Simulation summary

Si(001)-2×1 with adsorbed H on all spectator sites, band of the antisymmetric deformation of GeH3 bonded to Si (4 modes per cell) at the reacting site after the step Ge2H6(g) → GeH3* + GeH3* (at the two atoms of one dimer (bare Si and bare Si)), in-plane cell area of 2.4 nm²
functional: r2SCAN+rVV10
remark: the product may have lower forms
ν̃_harm of the band's lowest-wavenumber component: 875 1/cm
max. harmonic freq. in the band: 880 1/cm